Calculated properties

| compound | space group | case | theory | result |
|---|---|---|---|---|
| MgZn2F6 | P-31m | - | r2SCAN meta-GGA | Mg root mean square displacement (1D RMSD) at 0 K 0.051 Å; Zn root mean square displacement (1D RMSD) at 0 K 0.043 Å; F root mean square displacement (1D RMSD) at 0 K 0.060 Å |
| Al3 O7 P1 | R3m, No. 160 | holes | HSE06 + SOC | thermopower at 900 K for a doping level of 1e+18 cm⁻³ 858 uV/K; thermopower at 900 K for a doping level of 1e+19 cm⁻³ 659 uV/K; thermopower at 900 K for a doping level of 1e+20 cm⁻³ 461 uV/K; thermopower at 900 K for a doping level of 1e+21 cm⁻³ 265 uV/K |
| HoD3-type thulium trihydride | - | holes | HSE06 hybrid DFT | thermopower at 900 K for a doping level of 1e+18 cm⁻³ 26 uV/K; thermopower at 900 K for a doping level of 1e+19 cm⁻³ 93 uV/K; thermopower at 900 K for a doping level of 1e+20 cm⁻³ 122 uV/K |
| half-Heusler NbRuSb | - | holes | HSE06 + SOC | peak relaxation-time-normalized power factor at room temperature 26 ×10¹⁰ W/(m K² s); peak relaxation-time-normalized power factor at 600 K 73 ×10¹⁰ W/(m K² s); peak relaxation-time-normalized power factor at 900 K 130 ×10¹⁰ W/(m K² s) |
| MgIn2S4 (magnesium indium sulfide) | I-42m, No. 121 | at 300 kelvin | r²SCAN+rVV10 | median mean free path (MFP) of heat-conducting phonons 73 nm; median vg (heat carriers) 2.2 km s⁻¹; median phonon lifetime (heat-carrying modes) 26 ps |
| LiMo2O5(AsO4) | Pmmn | - | r2SCAN meta-GGA | position of the strongest infrared absorption band 619 1/cm; IR intensity of the most intense mode 2076 km/mol; sum of infrared (IR) band intensities 10486 km/mol; maximum polar LO phonon wavenumber 1041 1/cm |
| ordered Ba0.25Ca0.75Te | P63/mmc, No. 194 | - | r²SCAN+rVV10 and r²SCAN | electron Fröhlich parameter αe 1.36; Eb (electron polaron) 34 meV; polaron-renormalized electron effective mass 0.62 m₀; Fröhlich electron-phonon coupling parameter for holes 1.29; E_bind of the hole polaron 33 meV; h⁺ polaron eff. mass 0.52 m₀ |
| Cs2SeCl6 (cesium hexachloroselenate) | Fm-3m, No. 225 | - | r²SCAN+rVV10 | Cs root mean square displacement (1D RMSD) at 298 K 0.155 Å; Se root mean square displacement (1D RMSD) at 298 K 0.128 Å; Cl root mean square displacement (1D RMSD) at 298 K 0.154 Å |